## an extra Pt atom in amorphous Ta75Si25, relaxed from the largest voids, mean over sites
PBEsol on r²SCAN geometries results
remark: the same calculation in r2SCAN missed its lab check; a learned potential made the glass; single hops understate the barrier to diffusion
lowest hopping barrier (single jump): 0.91 eV
dissolution energy at the saddle point of the lowest-barrier hop, relative to bulk Pt: 0.79 eV

## Ga interstitial in a-Pd80Si20, inserted into the largest voids, then relaxed, average over sites
RPBE on r²SCAN geometries results
remark: the same calculation in r2SCAN missed its lab check; a learned potential made the glass; other atoms move most in some hops; single hops understate the barrier to diffusion
lowest hopping barrier (single jump): 0.75 eV

## an extra Ag atom in amorphous Ni55W45, relaxed from the largest voids, mean over sites
DFT (r2SCAN) results
remark: this method missed its lab check; a learned potential made the glass; other atoms move most in some hops; single hops understate the barrier to diffusion
lowest hopping barrier (single jump): 1.74 eV

## Hf interstitial in a-W50Si20N30, inserted into the largest voids, then relaxed, average over sites
RPBE on r²SCAN geometries results
remark: the same calculation in r2SCAN missed its lab check; a learned potential made the glass; other atoms move most in some hops; some hops end in hardly any well; the glass settled further at some sites; some hops don't start from their lowest state; single hops understate the barrier to diffusion
lowest hopping barrier (single jump): 1.71 eV
dissolution energy at the saddle point of the lowest-barrier hop, relative to bulk Hf: 0.30 eV